Pca21-phase ZrO2 doped with 6.25% Gd and 3.12% Ce (cation-site basis) and containing 1.56% compensating O vacancies (O-site basis), fully relaxed, one Zr29Gd2CeO63 special quasirandom structure (SQS), single-domain, x_1 along the long axis and x_3 along P, with P referenced to fluorite by DFT (LDA) (remark: not checked against measurements) => C11 370 GPa, C22 381 GPa, C33 373 GPa, C23 135 GPa, C13 134 GPa, C12 161 GPa
wurtzite Al0.67Sc0.33N with Zn on 8.33% of the cation sites and O on 8.33% of the anion sites, stress-free, one quasi-random Al28Sc16Zn4N44O4 cell, single domain by DFT-r2SCAN (remark: not checked against measurements) => C11 298 GPa, C12 152 GPa, C13 126 GPa, C33 186 GPa, C44 99 GPa
polar o-ZrO2 co-doped on the cation sublattice with Lu (6.25%) and Ta (6.25%), fully relaxed, one Zr28Lu2Ta2O64 special quasirandom structure (SQS), single-domain, x_1 along the long axis and x_3 along P, with P referenced to fluorite by DFT (LDA) (remark: not checked against measurements) => C11 398 GPa, C22 390 GPa, C33 370 GPa, C23 133 GPa, C13 128 GPa, C12 164 GPa
Y-substituted wurtzite GaN (8.33% cation-site substitution), film orientation (0001), -3% biaxial strain, single quasi-random Ga44Y4N48 supercell, mono-domain by r2SCAN+rVV10 (remark: not checked against measurements) => C11 358 GPa, C12 171 GPa, C13 126 GPa, C33 393 GPa, C44 74 GPa
polar Pca2₁ Hf0.5Zr0.5O2 containing Co on 6.25% of cation sites together with compensating O-site vacancies on 3.12% of O sites, fully relaxed, one Hf15Zr15Co2O62 special quasirandom structure (SQS), single-domain, x_1 along the long axis and x_3 along P, with P referenced to fluorite by DFT-r2SCAN (remark: not checked against measurements) => C11 343 GPa, C22 376 GPa, C33 387 GPa, C23 130 GPa, C13 108 GPa, C12 136 GPa
polar Pca2₁ Hf0.5Zr0.5O2 containing Sr on 9.38% of cation sites together with compensating O-site vacancies on 4.69% of O sites, fully relaxed, one Zr15Hf14Sr3O61 special quasirandom structure (SQS), single-domain, x_1 along the long axis and x_3 along P, with P referenced to fluorite by DFT-r2SCAN (remark: not checked against measurements) => C11 298 GPa, C22 334 GPa, C33 345 GPa, C23 121 GPa, C13 109 GPa, C12 124 GPa
polar Pca2₁ HfO2 containing La on 6.25% of cation sites together with compensating O-site vacancies on 1.56% of O sites, (111) film with ε_xx = ε_yy = -3% in the film plane, one quasirandom Hf30La2O63 supercell, monodomain, index 1 for the long axis, index 3 for the polarization direction relative to fluorite by DFT (LDA) (remark: not checked against measurements) => C11 429 GPa, C22 392 GPa, C33 392 GPa, C23 142 GPa, C13 159 GPa, C12 185 GPa
polar Pca2₁ HfO2 containing Ca on 3.12% of cation sites together with compensating O-site vacancies on 1.56% of O sites, (001) film with ε_xx = ε_yy = -1% in the film plane, one quasirandom Hf31CaO63 supercell, monodomain, index 1 for the long axis, index 3 for the polarization direction relative to fluorite by DFT-PBEsol (remark: not checked against measurements) => C11 410 GPa, C22 388 GPa, C33 397 GPa, C23 138 GPa, C13 132 GPa, C12 173 GPa
wurtzite ZnO with Ca on 41.7% of the cation sites, stress-free, one quasi-random Zn28Ca20O48 cell, single domain by DFT-PBEsol (remark: not checked against measurements) => C11 149 GPa, C12 101 GPa, C13 92 GPa, C33 92 GPa, C44 34 GPa
O-substituted wurtzite Al0.67Sc0.33N (anion-site fraction 12.5%) with compensating cation vacancies (cation-site fraction 4.17%), fully relaxed, single Al30Sc16N42O6 SQS, single domain by DFT (LDA) (remark: not checked against measurements) => C11 277 GPa, C12 146 GPa, C13 123 GPa, C33 168 GPa, C44 95 GPa
polar Pca2₁ ZrO2 containing Ba on 6.25% of cation sites together with compensating O-site vacancies on 3.12% of O sites, (111) film with ε_xx = ε_yy = -2% in the film plane, one quasirandom Zr30Ba2O62 supercell, monodomain, index 1 for the long axis, index 3 for the polarization direction relative to fluorite by DFT-r2SCAN (remark: not checked against measurements) => C11 352 GPa, C22 316 GPa, C33 326 GPa, C23 103 GPa, C13 111 GPa, C12 136 GPa
polar o-ZrO2 co-doped on the cation sublattice with Ge (3.12%) and Ti (3.12%), fully relaxed, one Zr30GeTiO64 special quasirandom structure (SQS), single-domain, x_1 along the long axis and x_3 along P, with P referenced to fluorite by r2SCAN+rVV10 (remark: not checked against measurements) => C11 305 GPa, C22 364 GPa, C33 370 GPa, C23 117 GPa, C13 85 GPa, C12 109 GPa
(Sr, Zr)-codoped w-AlN with Sr on 25% and Zr on 25% of cation sites, fully relaxed, single Al24Sr12Zr12N48 SQS, single domain by DFT-PBEsol (remark: not checked against measurements) => C11 195 GPa, C12 111 GPa, C13 95 GPa, C33 129 GPa, C44 60 GPa
wurtzite-phase GaN in which phosphorus occupies 4.17% of the anion positions, Ga48P2N46 supercell, cell relaxed to zero stress, no domain walls by r2SCAN+rVV10 (remark: not checked against measurements) => C11 349 GPa, C12 131 GPa, C13 94 GPa, C33 389 GPa, C44 93 GPa
Mg-substituted wurtzite ZnO (16.7% cation-site substitution), film orientation (0001), -1% biaxial strain, single quasi-random Zn40Mg8O48 supercell, mono-domain by DFT (LDA) (remark: not checked against measurements) => C11 219 GPa, C12 138 GPa, C13 123 GPa, C33 246 GPa, C44 37 GPa
polar Pca2₁ Hf0.5Zr0.5O2 containing Y on 6.25% of cation sites together with compensating O-site vacancies on 1.56% of O sites, (111) film with ε_xx = ε_yy = +1% in the film plane, one quasirandom Hf15Zr15Y2O63 supercell, monodomain, index 1 for the long axis, index 3 for the polarization direction relative to fluorite by r2SCAN+rVV10 (remark: not checked against measurements) => C11 346 GPa, C22 379 GPa, C33 376 GPa, C23 121 GPa, C13 102 GPa, C12 133 GPa
Sc-substituted wurtzite GaN (50% cation-site substitution), film orientation (0001), +2% biaxial strain, single quasi-random Ga24Sc24N48 supercell, mono-domain by DFT (LDA) (remark: not checked against measurements) => C11 264 GPa, C12 159 GPa, C13 131 GPa, C33 125 GPa, C44 98 GPa
(Zn, V)-codoped w-AlN with Zn on 16.7% and V on 8.33% of cation sites, fully relaxed, single Al36Zn8V4N48 SQS, single domain by DFT-HSE06 (remark: not checked against measurements) => C11 353 GPa, C12 135 GPa, C13 110 GPa, C33 337 GPa, C44 101 GPa
polar Pca2₁ phase of Hf0.5Zr0.5O2 with 6.25 cat.% Te, fully relaxed, one Hf15Zr15Te2O64 special quasirandom structure (SQS), single-domain, x_1 along the long axis and x_3 along P, with P referenced to fluorite by DFT-r2SCAN (remark: not checked against measurements) => C11 349 GPa, C22 375 GPa, C33 371 GPa, C23 124 GPa, C13 105 GPa, C12 138 GPa
B-substituted wurtzite GaN (4.17% cation-site substitution), film orientation (0001), -1% biaxial strain, single quasi-random Ga46B2N48 supercell, mono-domain by DFT-r2SCAN (remark: not checked against measurements) => C11 389 GPa, C12 149 GPa, C13 101 GPa, C33 429 GPa, C44 99 GPa
Pca21-phase ZrO2 doped with 6.25% Al and 3.12% Si (cation-site basis) and containing 1.56% compensating O vacancies (O-site basis), fully relaxed, one Zr29Al2SiO63 special quasirandom structure (SQS), single-domain, x_1 along the long axis and x_3 along P, with P referenced to fluorite by DFT-r2SCAN (remark: not checked against measurements; the polar phase is strongly distorted) => C11 276 GPa, C22 381 GPa, C33 392 GPa, C23 138 GPa, C13 89 GPa, C12 114 GPa
Pca21-phase Hf0.5Zr0.5O2 doped with 6.25% La and 6.25% Al (cation-site basis) and containing 3.12% compensating O vacancies (O-site basis), fully relaxed, one Hf14Zr14La2Al2O62 special quasirandom structure (SQS), single-domain, x_1 along the long axis and x_3 along P, with P referenced to fluorite by DFT-PBEsol (remark: not checked against measurements; the polar phase is strongly distorted) => C11 294 GPa, C22 348 GPa, C33 353 GPa, C23 123 GPa, C13 103 GPa, C12 123 GPa
polar Pca2₁ HfO2 containing Sc on 12.5% of cation sites together with compensating O-site vacancies on 3.12% of O sites, fully relaxed, one Hf28Sc4O62 special quasirandom structure (SQS), single-domain, x_1 along the long axis and x_3 along P, with P referenced to fluorite by DFT (LDA) (remark: not checked against measurements) => C11 396 GPa, C22 401 GPa, C33 396 GPa, C23 138 GPa, C13 129 GPa, C12 163 GPa
polar Pca2₁ Hf0.5Zr0.5O2 containing Zn on 3.12% of cation sites together with compensating O-site vacancies on 1.56% of O sites, fully relaxed, one Zr16Hf15ZnO63 special quasirandom structure (SQS), single-domain, x_1 along the long axis and x_3 along P, with P referenced to fluorite by DFT-HSE06 (remark: not checked against measurements) => C11 343 GPa, C22 395 GPa, C33 397 GPa, C23 129 GPa, C13 100 GPa, C12 130 GPa